intermetallic LaGaBi2 in No. 191, r²SCAN geometry / r2SCAN with spin–orbit coupling (remark: without dispersion, so weakly bound layers or chains may lie too far apart) / G/A (ballistic) across (0001) 0.225 ×10¹⁵ S/m² / G/A (ballistic) across (10-10) 0.113 ×10¹⁵ S/m² / G/A (ballistic) across (11-20) 0.113 ×10¹⁵ S/m² / G/A (ballistic) across (10-11) 0.215 ×10¹⁵ S/m²
amorphous GaZnO_x (Ga/Zn = 1/1), O atom (neighbours Ga at 1.86 Å (which has 4 O), Ga at 1.88 Å (4 O), Zn at 2.12 Å (5 O); H at 2.27 Å; 2.27 Å from the defect) at interstitial H (charge 0; as H on metal; nearest metals Zn at 1.8 Å, Zn at 1.9 Å, Ga at 2.5 Å, Ga at 3.2 Å and Zn at 3.5 Å) / r²SCAN (remark: a learned potential made the glass; the structure isn't a minimum in HSE06; this form is never the stable one in HSE06) / ¹⁷O isotropic hyperfine coupling constant -24.6 MHz / smallest-magnitude principal value of the ¹⁷O hyperfine tensor -8.1 MHz / principal value of A(¹⁷O) with the second-largest magnitude -8.5 MHz / oxygen-17 principal hyperfine parameter A of largest magnitude -57.1 MHz